Computed values

According to r²SCAN, RhCmO3 (Pnma) has a Bader partial charge averaged over Rh sites of 1.31 e, an average Bader charge of Cm of 2.13 e and a Bader partial charge averaged over O sites of -1.14 e.
At the r²SCAN level, Np3Se5 (Pnma) shows an effective electron mass in the b direction of 5.2 m_0 and an electron effective mass along [100] of 42 m_0.
At the r²SCAN level, La4Pt3Cu (Pm) shows an unscreened Drude plasma energy of 3.22 eV, a minimum Drude plasma frequency over polarization directions of 2.91 eV, a lowest-energy plasmon of 11.60 eV, a plasmonic quality factor −ε_1/ε_2 at 633 nm of 0.04, a solar energy absorption of an opaque layer of 45 % and a visible light transmittance of a 10 nm film of 33 %.
In the lab, Ag2ZnGeS4 (phase not stated) shows a band gap of 2.5 eV (powder). In the lab, Ag2ZnGeS4 (tetragonal, I-42m) shows a band gap of 2.5 eV. At the HSE level, kesterite Ag2ZnGeS4 (I-4) shows a theoretical E_g (direct) of 2.16 eV and a theoretical energy gap including spin-orbit interaction of 2.15 eV.
At the r²SCAN level, LaIrSiH (P4/nmm) shows an average Bader volume of La of 21.1 Å³, an average Bader volume of Ir of 21.6 Å³, an average Bader volume of Si of 15.8 Å³ and an average Bader volume of H of 9.0 Å³.
According to r²SCAN, SrZn2F6 (C2/m) has a shear modulus μ of 23.3 GPa, a Young modulus of 62.3 GPa, a Poisson's ratio ν of 0.34, a crystallographic density D_x of 4.19 g cm⁻³, a hydrostatic bulk modulus of 63.4 GPa and a universal anisotropy index A^U of 1.7.
According to r²SCAN, Na5GeP3 (P21/c) has an incompressibility of 33 GPa.
According to r2SCAN+rVV10, Na3LaNp2Se6 (C2/m) has an electric field gradient V_zz at La of 3.88 ×10²¹ V/m², an asymmetry parameter of the electric field gradient at La of 0.07, an unsigned quadrupole coupling constant (QCC) of La of 19.3 MHz and a highest NQR transition frequency for La of 4.14 MHz.
At the r²SCAN level, Ag2S2O7 (P-1) shows a volume per atom of 13.4 Å3/atom.
According to r2SCAN+rVV10, CdGa4Sb4Se (R3m) has an ab-plane effective electron mass of 0.045 m_0 and an electron effective mass along the c axis of 0.055 m_0.
According to r²SCAN, Na2PdCl6 (P21/c) has an electric field gradient V_zz at Na of 0.33 ×10²¹ V/m², an asymmetry parameter of the electric field gradient at Na of 0.85, an unsigned quadrupole coupling constant (QCC) of Na of 0.839 MHz and a highest NQR transition frequency for Na of 0.467 MHz.
According to r²SCAN, Ca2NiCu3Sn4 (P-4m2) has an interband ε_2 at 3 eV of 11 and an interband ε_2 at 5 eV of 7.0.
According to r2SCAN+rVV10, Li3(NH3)12AsSe4 (I-43m) has an asymmetry parameter of the electric field gradient at N of 0.13, an unsigned quadrupole coupling constant (QCC) of N of 3.58 MHz, a highest NQR transition frequency for N of 2.80 MHz, an electric field gradient V_zz at Se of 51.4 ×10²¹ V/m² and an asymmetry parameter of the electric field gradient at Se of 0.00.
At the r²SCAN level, ZnTiF6 (R-3) shows a B/G of 0.70, a longitudinal wave velocity of 4.01 km s⁻¹, a shear sound velocity of 2.81 km s⁻¹, an average sound speed v_avg of 3.05 km s⁻¹, a T_D of 388 K and a κ_min of 0.97 W/(m·K).
According to r2SCAN shifted to the HSE06 gap, YScS3 (Pnma) has a long-wavelength refractive index of 2.59, an electronic dielectric constant of 6.71, a 589 nm refractive index of 2.78, a Δn (long-wavelength limit) of 0.062, a Δn(589 nm) of 0.080 and a constringence of 10.
At the r²SCAN level, La4NiRh (P21/m) shows a stiffness matrix element C44 of 15.0 GPa, a stiffness matrix element C55 of 19.2 GPa, a stiffness matrix element C66 of 1.9 GPa, a stiffness matrix element C15 of -6.3 GPa, a stiffness matrix element C25 of -1.1 GPa and a stiffness matrix element C35 of -4.0 GPa.
According to r²SCAN, Mg5NiAg2 (Pbam) has a CIELAB lightness L* of 90, an a* (CIELAB colour) of 0.00, a colour coordinate b* of 2 and a C*_ab of 2.
At the r²SCAN level, HfTi4Cu (P4/mmm) shows a number of electrons in occupied 5d states per Hf atom of 3.3, a centroid of the occupied Hf 5d PDOS (E_F = 0) of -1.55 eV, a number of electrons in occupied 3d states per Ti atom of 2.9, a centroid of the occupied Ti 3d PDOS (E_F = 0) of -1.33 eV, a number of electrons in occupied 3d states per Cu atom of 9.7 and a centroid of the occupied Cu 3d PDOS (E_F = 0) of -3.60 eV.
At the r²SCAN level, Ca10Al3Ti4Ta3Si10O50 (P-1) shows an effective electron mass in the b direction of 0.84 m_0 and an effective mass of electrons at an angle of 3° to the normal of the (100) plane of 8.6 m_0.
According to r2SCAN+U+rVV10, KPbMn2Br8 (P-3) has a ΔH_f of -1.12 eV/atom.
At the r²SCAN level, CrTiN2 (R-3m) shows a saturation magnetisation μ_0M_s of 0.65 T and a spin polarization at E_F of -81 %.
At the r²SCAN level, GdNiAl2 (Cmcm) shows a gadolinium site moment of 7.10 μB and a nickel site moment of -0.06 μB.
According to r²SCAN, CaIn2Ga2 (I4/mmm) has a ρλ figure of merit along the worst transport axis of 36.8 ×10⁻¹⁶ Ω m².
At the r²SCAN level, B33 ZrNi (Cmcm) shows a CIELAB lightness L* of 78, an a* (CIELAB colour) of 0.00, a colour coordinate b* of 3 and a C*_ab of 3.